Task: estimate the r2SCAN molecular dynamics result for the recoil ejection of Au from the surface of bare Au(111) (kick along the outward normal to the Au atom, which has 9 Au-Au bonds to the surface and is outermost, 0.87 nm² cell at 0 K) (remark: not checked against measurements).
Answer: estimated final outward KE of ejected Au following a recoil of 4.587 eV 0.18 eV and estimated final outward KE of ejected Au following a recoil of 6.109 eV 1.77 eV